Calculated properties

r2SCAN predicts that cubic CaCl$_{2}$ [Fm-3m, no. 225] has a relative energy of the rutile form of -44 meV per atom.